Compound & Case & Functional & Remark & Oxygen-17 quadrupolar coupling C_Q [MHz] \\
\hline
amorphous InGaZnO4 of low density (5.53 g/cm³) & O atom (bonded to 1 Ga and 2 Zn; 2.79 Å from the defect) at an O vacancy holding one H (charge +1; as H on metal; the missing O was bonded to 1 In and 2 Ga; nearest metals Ga at 1.8 Å, Ga at 1.8 Å, In at 2.2 Å, Zn at 3.4 Å and In at 3.4 Å) & LAK on r2SCAN geometries & such values missed their lab check; a learned potential made the glass & 4.90 \\